Simulation summary

[PET-OMAD-S (machine-learned potential)] LaSc5Zn4 in P4/mmm: enthalpy of formation = -0.3 eV atom⁻¹